Computed values

## step in which adsorbed CH2CHCH2 and adsorbed O react to give adsorbed CH2CCH2 and adsorbed OH on Ir(111)
optB88-vdW//rev-vdW-DF2 results
remark: not checked against measurements
ΔE of reaction with adsorbates at infinite separation: 0.27 eV

## elementary step Al(CH2CHCH2)Cl* → AlCl* + CH2CHCH2* on IrAl(110) with mixed Al/Ir termination
RPBE//rev-vdW-DF2 results
remark: this method puts whole depositions too far uphill
ΔE of reaction with adsorbates at infinite separation: -0.51 eV

## the reaction Al(EtCp)Cl* → AlCl* + (EtCp)* on Al/Ni-terminated NiAl(110)
rev-vdW-DF2 results
remark: this method puts whole depositions too far uphill
ΔE of reaction with adsorbates at infinite separation: 0.27 eV

## the reaction SiHF2* → SiF2* + H* on Mo(321)
RPBE//rev-vdW-DF2 results
remark: not checked against measurements
ΔE of reaction with adsorbates at infinite separation: -0.30 eV

## the reaction Ru(CH2CHCHCH2)* → Ru* + CH2CHCHCH2* on Ru(10-11)
optB88-vdW//rev-vdW-DF2 results
remark: this method puts whole depositions too far uphill
ΔE of reaction with adsorbates at infinite separation: -0.04 eV

## the reaction Al(CH3)ClI* → Al(CH3)I* + Cl* on Al-terminated Al3Ta(110)
RPBE//rev-vdW-DF2 results
remark: this method puts whole depositions too far uphill
ΔE of reaction with adsorbates at infinite separation: 0.34 eV

## bilayer-stepped 4H-SiC(000-1), otherwise H-saturated, reaction NH2* → NH* + H* (decomposition of an adsorbed fragment; the group's H moves to a surface Si atom that is two bonds from its site) at two neighbouring atoms of a step's edge (Si-NH2 and bare Si), surface supercell of 2.62 nm²
HSE06-D3(BJ)//r2SCAN+rVV10 with a CCSD(T) cluster correction results
remark: not checked against measurements
reaction energy, E(products) − E(reactants): 0.92 eV

## amorphous SiO2 with 4.1 OH per nm², reaction O-H* + Ru(PhEt)(Et-chd) → O-Ru(Et-chd)(PhEt·H)* (Ru(PhEt)(Et-chd) = (1-ethyl-1,4-cyclohexadiene)(ethylbenzene)ruthenium), 1.45 nm² cell
r2SCAN+rVV10 results
remark: not checked against measurements; one patch of a glass that a learned potential made; the slab has a lower form
final-state energy with products adsorbed, relative to reactants at infinite separation: -0.92 eV

## HCO* decomposition to CH* + O* on the Si termination of C49-TiSi2(021) in the a < c < b cell setting
optB88-vdW//rev-vdW-DF2 results
remark: not checked against measurements
ΔE of reaction with adsorbates at infinite separation: -1.96 eV

## Cl-capped silicon (100)-(2×1) surface, one Cl on each atom of the dimers, reaction Cl* + B2H6 → H* + B2H5Cl, supercell area of 1.18 nm²
optB88-vdW//r2SCAN+rVV10 results
remark: not checked against measurements
final-state energy with products adsorbed, relative to reactants at infinite separation: -0.05 eV
overall energy change of reaction from isolated reactants to isolated products: 0.31 eV
desorption energy of the gaseous by-product: 0.36 eV

## NH2/OH/NH-terminated amorphous Si2N2O (1.7, 3.4 and 3.4 groups/nm², respectively), reaction O-H* + PH3 → O-PH2* + H2, supercell area of 1.18 nm²
rev-vdW-DF2//r2SCAN+rVV10 results
remark: not checked against measurements; its edge-sharing tetrahedra may be unusually reactive; one patch of a glass that a learned potential made; the slab has a lower form
overall energy change of reaction from isolated reactants to isolated products: 0.12 eV

## loss of a C atom from CH2C* to the Rh(111) surface, leaving CH2* + C*
RPBE//rev-vdW-DF2 results
remark: not checked against measurements
ΔE of reaction with adsorbates at infinite separation: 0.62 eV

## amorphous Ta2O5 with 4.7 OH per nm², carrying the product of O-H* + MoF6 → O-MoF5* + HF, reaction MoF5* + H2 → MoHF4* + HF, 1.27 nm² cell
optB88-vdW//r2SCAN+rVV10 results
remark: not checked against measurements; one patch of a glass that a learned potential made; the gaseous product is hardly bound there; the precursor's own reaction is doubtful; the slab has a lower form
final-state energy with products adsorbed, relative to reactants at infinite separation: 1.13 eV

## surface reaction Zn(acac)(ads) → Zn(ads) + acac(ads) on Cu(111), acac: acetylacetonate
optB88-vdW//rev-vdW-DF2 results
remark: this method puts whole depositions too far uphill
ΔE of reaction with adsorbates at infinite separation: 0.77 eV

## surface decomposition of SiCl2F2* to SiCl2F* + F* on the Si termination of TaSi2(10-12)
r2SCAN+rVV10//rev-vdW-DF2 results
remark: not checked against measurements
ΔE of reaction with adsorbates at infinite separation: -0.29 eV

## amorphous HfO2 with 6.7 OH per nm², reaction O-H* + Ru(tmm)(CO)3 → O-Ru(CO)3(tmm·H)* (Ru(tmm)(CO)3 = tricarbonyl(trimethylenemethane)ruthenium) at a full inhibitor layer of 3-hexyne (bound by hexyne + H* → C6H11*; 2.5 per nm²), less one molecule per cell,, 1.19 nm² cell
rev-vdW-DF2//r2SCAN+rVV10 results
remark: not checked against measurements; one patch of a glass that a learned potential made
final-state energy with products adsorbed, relative to reactants at infinite separation: -0.05 eV

## *MoO2(NH3) → *MoO2 + *NH3 on β-Mo2N(001) (Mo/N-terminated)
optB88-vdW//rev-vdW-DF2 results
remark: this method puts whole depositions too far uphill; the program warned about an electronic state
ΔE of reaction with adsorbates at infinite separation: -0.15 eV

## bare (100)-oriented MgO substrate, etch step *Mg + *OH + HCl(g) → *Mg-Cl + H2O(g) (HCl turning OH into H2O; once the site has reacted with 1 HCl), in-plane cell area of 1.41 nm²
r2SCAN+rVV10 results
remark: not checked against measurements; other bonds change too
rxn energy (sep. reactants → sep. products, best site found): 0.51 eV

## cleavage of hydrogen from surface-bound SiH2I2, with SiHI2 and H both staying adsorbed, on tetragonal MoSi2(112) terminated by silicon
optB88-vdW//rev-vdW-DF2 results
remark: not checked against measurements
ΔE of reaction with adsorbates at infinite separation: -1.23 eV

## NiCl2(10-14) facet, ligand transfer Cl* + Si(CH3)3(NMe2) → NMe2* + SiCl(CH3)3, which hands NMe2 to a top Ni atom (originally bonded to 5 Cl), cell area 1.44 nm²
r2SCAN+rVV10 results
remark: not checked against measurements; its electronic state is in doubt
final-state energy before desorption, relative to the separated reactants: 0.48 eV

## elementary step *SiClOC(CH3)(CHC(CH3)(O)) → *SiOC(CH3)(CHC(CH3)(O)) + *Cl on the Si termination of PtSi(011) (cell axes b < a < c)
r2SCAN+rVV10//rev-vdW-DF2 results
remark: not checked against measurements
ΔE of reaction with adsorbates at infinite separation: 0.08 eV

## step in which adsorbed SiH4 and adsorbed Cl react to give adsorbed SiH3 and adsorbed HCl on W(110)
rev-vdW-DF2 results
remark: not checked against measurements
ΔE of reaction with adsorbates at infinite separation: 2.01 eV

## wurtzite-structure (B4) CoO(0001) with 5.7 bridging OH per nm², standing in for the native oxide of cobalt, reaction Ru(EtCp)2 → C14H17Ru* + H* (by C-H scission, and then H2O leaves to the gas, taking the surface's OH with it; Ru(EtCp)2 = bis(ethylcyclopentadienyl)ruthenium), supercell area of 1.40 nm²
optB88-vdW//r2SCAN+rVV10 results
remark: not checked against measurements; other bonds change too; this method nearly closes the oxide's gap
final-state energy with products adsorbed, relative to reactants at infinite separation: -0.89 eV
overall energy change of reaction from isolated reactants to isolated products: 0.30 eV
desorption energy of the gaseous by-product: 1.19 eV

## the reaction CHOH* → HCO* + H* on Sc/Si-terminated ScSi(010) (axes c < a < b)
RPBE//rev-vdW-DF2 results
remark: not checked against measurements; the program warned about an electronic state
ΔE of reaction with adsorbates at infinite separation: -1.25 eV